First-principles data

[r2SCAN meta-GGA] Ti4Zr3VGe4 [I-42m]: DOS within ~0.4 eV of EF = 0.810 states/eV per atom, Γ-point frequency of the computational cell's topmost phonon branch = 291.8 cm⁻¹
[SOGGA] MoW2RuCN [Imm2]: DOS within ~0.4 eV of EF = 0.573 states/eV per atom, energy relative to the composition-weighted average of Mo3RuCN and W3RuCN in their Imm2 forms = -12.51 meV per atom
[r2SCAN+rVV10] Zr3NiN [Cmcm]: DOS within ~0.4 eV of EF = 0.560 states/eV per atom
[r2SCAN meta-GGA] In6Sb2Se3S [Amm2]: DOS within ~0.4 eV of EF = 0.302 states/eV per atom, Γ-point frequency of the computational cell's topmost phonon branch = 204.0 cm⁻¹
[r2SCAN meta-GGA] Ga6AlBi7 [R3m], at the lattice parameters of Ga6AlSb7: DOS within ~0.4 eV of EF = 0.050 states/eV per atom
[r2SCAN-L] NbMoPt6Zn4 [I4/mmm]: DOS within ~0.4 eV of EF = 0.437 states/eV per atom
[DFT (PBEsol)] NbPdGa [Fmm2]: DOS within ~0.4 eV of EF = 0.410 states/eV per atom
[HSEsol] Hf3NbAl2 [C2/m]: DOS within ~0.4 eV of EF = 0.628 states/eV per atom
[r2SCAN+SOC] HfTi4MoN6 [P4/mmm]: DOS within ~0.4 eV of EF = 0.472 states/eV per atom
[rSCAN] HfNbPd [P4/nmm]: DOS within ~0.4 eV of EF = 0.736 states/eV per atom
[AM05] ordered Ru5Si0.5Ge0.5 [C2/m]: DOS within ~0.4 eV of EF = 1.053 states/eV per atom
[AM05] Ti2ZnN [C2/m]: DOS within ~0.4 eV of EF = 0.594 states/eV per atom